[rev-vdW-DF2] the reaction Cu(CF3C(O)CC(CF3)O)(hfac)* → Cu(hfac)* + CF3C(O)CC(CF3)O* on Cu(111), hfac: hexafluoroacetylacetonate (remark: this method missed its lab check; the saddle has no imaginary mode on a rigid slab): ETS − EIS, with the adsorbed reactant as initial state = 0.11 eV
[ωB97M-V/SMD//B3LYP-D4 with 12 explicit outer waters plus a DLPNO-CCSD(T) correction found without them] solution equilibrium Cl^- + [Co(H2O)6]^3+ <=> [CoCl(H2O)5]^2+ + H2O with water as the solvent (remark: the same calculation in ωB97M-V/SMD missed its lab check; the method's mean absolute error on like measurements is 2.3 log units; a large T1 diagnostic): log K for binding at 25 °C = 5.6
[r2SCAN meta-GGA] layered hexagonal GaN doped with 8.33 cat% Gd, held flat, film constrained in plane to the (0001) net of the wurtzite phase, equibiaxial strain -2%, alloy modeled by one Ga44Gd4N48 SQS (remark: not checked against measurements): a-axis length = 3.177 Å, cell length c = 5.746 Å
[optB88-vdW//r²SCAN+rVV10] amorphous-like RuO2 layer on Ru(0001) with 3.8 surface OH per nm² (modelling Ru's native oxide), MoCl5 adsorbed on a full inhibitor layer of acetic acid (bound by AcOH + OH* → C2H3O2* + H2O; 3.8 per nm²), A = 1.57 nm² per cell (remark: not checked against measurements; its electronic state is in doubt; one patch of a glass that a learned potential made): adsorption energy of the intact molecule, negative when bound = -1.37 eV
[harmonic transition-state theory on RPBE//rev-vdW-DF2] the reaction MoO(OH)Cl2* + H* → MoOCl2* + H2O* on Mo(321) (remark: only an estimate, as no saddle converged; further bonds break past the saddle): log10 of the forward reaction rate per site in s⁻¹ at unit coverages and 200 °C = -6.0, log10 of the forward reaction rate per site in s⁻¹ at unit coverages and 300 °C = -2.4, log10 of the forward reaction rate per site in s⁻¹ at unit coverages and 400 °C = 0.1, log10 kb (s⁻¹ per site, unit coverages) at 300 °C = 7.7
[rev-vdW-DF2//r²SCAN+rVV10] bare MgO(100), reaction MgCl2* + CO(g) → MgCl2(CO)* at a top Mg atom (originally bonded to 5 O), 1.41 nm² cell (remark: not checked against measurements; a state may be metastable): ΔE_uptake of the ligand = 0.16 eV
[HSE06 hybrid DFT] a stack of SiO2 on the polar faces of 4H-SiC (model 2), interface 1, the Si face, (0001), of 4H-SiC against SiO2 (remark: one small model of the interface; this method missed its lab check): valence band offset (VBM of 4H-SiC less that of amorphous SiO2) = 2.24 eV, conduction band offset (CBM of amorphous SiO2 less that of 4H-SiC) = 2.10 eV
[harmonic transition-state theory on RPBE//rev-vdW-DF2] dissociation of adsorbed cyclo[CH2CH2CHCHCH] into adsorbed CpH and H on the Al/Rh-terminated RhAl(110) surface: log₁₀ of the forward rate constant kf (s⁻¹) at 200 °C = 7.2, log₁₀ of the forward rate constant kf (s⁻¹) at 300 °C = 8.3, log₁₀ of the forward rate constant kf (s⁻¹) at 400 °C = 9.1, log10 kb (s⁻¹ per site, unit coverages) at 300 °C = 5.8
[DFT (PBEsol)] monoclinic ReGe2 [C2/m], crystal structure from r²SCAN, cell edges b, c, a in order of increasing length: resistivity scaling figure of merit ρλ (constant-λ approximation, from orientation-averaged σ) = 33.0 ×10⁻¹⁶ Ω m²
[optB88-vdW//rev-vdW-DF2] SiH2I2 on Si-terminated tetragonal MoSi2(112) at an initial Si adatom coverage of 16.9 × 10¹⁴ cm⁻², in-plane cell area 1.24 nm² (remark: the same calculation in rev-vdW-DF2 missed its lab check on clean surfaces; the surface itself rearranges; the layer rearranges into a lower form than its reference; the layer has a lower arrangement that the search missed): binding energy to the surface (negative if bound) = -0.79 eV, change in adsorption energy relative to the clean surface (positive = weaker binding) = -0.08 eV
[ωB97M-V/SMD//B3LYP-D4] aqueous oxidation of the Si-Si bond of SiH3-SiH3 (a cluster model of silicon) by H2SO5, one-step oxidation by 1 molar preassociated etchant with 3 added explicit waters (remark: this method missed its lab check): electronic energy of the entrance-channel complex relative to the separated-reactant asymptote = -15.1 kJ/mol, electronic energy of the transition state relative to the separated reactants (2 Si-O bonds form, Si-Si breaks, O-O breaks and 2 H transfers) = 94.2 kJ/mol, electronic energy of the exit-channel complex relative to the separated-reactant asymptote = -532.9 kJ/mol
[ωB97M-V//ωB97X-D3(BJ)] gaseous CF3SO2 (remark: not checked against measurements): IP_ad (cation is a complex of weakly interacting fragments) = 9.37 eV
[DFT-LDA] polar orthorhombic (Pca21) ZrO2 with Ga on 6.25% of the cation sites and Nb on 6.25% of the cation sites, stress-free, one quasi-random Zr28Ga2Nb2O64 cell, uniform polarization reversal through the tetragonal structure (remark: the same calculation in r2SCAN+rVV10 missed its lab check; real films switch at far lower fields): homogeneous-switching coercive field from the path's steepest slope, forward = 7.1 MV/cm, ideal coercive field from the steepest point of the switching energy profile, backward = 7.1 MV/cm
[r2SCAN meta-GGA] melt-quenched amorphous InGaZnO4 (quench rate 270 K/ps), O atom (neighbours In at 2.07 Å (which has 6 O), In at 2.07 Å (4 O), In at 2.17 Å (6 O); 3.09 Å from the defect) at an O vacancy (charge +1; the missing O was bonded to 1 In, 1 Ga and 2 Zn; nearest metals Ga at 1.9 Å, In at 2.2 Å, Zn at 2.4 Å, Zn at 2.6 Å and Ga at 3.4 Å) (remark: a learned potential made the glass; this form is never the stable one in HSE06): s-channel spin population in the atom's projector augmented-wave sphere = 0.004 electrons, p-orbital spin population in the atom's PAW sphere = 0.045 electrons
[optB88-vdW//r²SCAN+rVV10] amorphous HfO2 surface with an OH density of 6.7 nm⁻², reaction O-H* + Hf(NMe2)4 → O-Hf(NMe2)3* + HNMe2 (Hf(NMe2)4 = tetrakis(dimethylamido)hafnium) at a full inhibitor layer of (dimethylamino)trimethylsilane (bound by SiMe3(NMe2) + H* → SiC3H9* + C2H7N; 2.5 per nm²), A = 1.19 nm² per cell (remark: not checked against measurements; one patch of a glass that a learned potential made; the top may be a constrained point on the way into the layer): ΔE‡ relative to the separated reactants = 0.40 eV, activation barrier relative to the adsorbed state = 1.61 eV, ΔETS, inhibited minus uninhibited surface, each at its best site = 2.41 eV
[HSE06 hybrid DFT] interstitial O2 in amorphous Ga-Zn-O (Ga:Zn = 1:5), next to a void, where at charge 0 it settles as molecular O2 in the triplet state, one O lacking metal bonds and the other forming a 2.47 Å bond to Zn (remark: a learned potential made the glass; not checked against measurements, and a related check on crystals missed; one site in one model; includes a lasting rearrangement of the glass): transition level (2-/0) below Ec = 1.03 eV, double acceptor level (2-/-) below Ec = 1.10 eV